Calculated properties

Task: estimate the r²SCAN+U shifted to the HSE06 gap result for K3FeIn2O6 in C2/m, #12.
Answer: RI (λ = 589 nm, ⊥ ab plane) 1.88, refractive index at 589 nm in a direction 12° from the b axis 2.00 and refractive index at 589 nm for light polarized at 12° to a 2.00

Q: What does r²SCAN give for NbSbO5 in C2/c, #15?
A: The ΔE_hull is 23 meV per atom, the cohesive energy (E_coh) is 5.47 eV atom⁻¹, the density is 5.72 g/cc and the ΔEf with SOC is -2.152 eV atom⁻¹.

Task: estimate the r²SCAN+U result for SrUNbO6 in P-31c, #163.
Answer: volume per atom 16 A^3/atom

Q: What does r²SCAN+U give for FeRhSbO6 in P-31c, #163?
A: The calculated bandgap is 0.0 eV.

Task: estimate the r²SCAN result for TaNiPd in Cmcm, #63.
Answer: interband ε2 averaged over 800–2500 nm 36

Task: estimate the r²SCAN+rVV10 shifted to the HSE06 gap result for CsSb4O6Cl in P6/mmm, #191.
Answer: refractive index n (λ → ∞) 1.92, ion-clamped dielectric constant 3.68, refractive index at a wavelength of 589 nm 1.98, optical birefringence (λ → ∞) 0.127, birefringence (λ = 589 nm) 0.149 and Abbe value 21

Task: estimate the r²SCAN+rVV10 result for Tl3Cu2SnBr9 in P-3m1, #164.
Answer: magnetic moment per atom 0.0 μB/atom

Q: What does HSE06 give for LiTlOsCl6 in P-31c?
A: The calculated bandgap is 1.6 eV.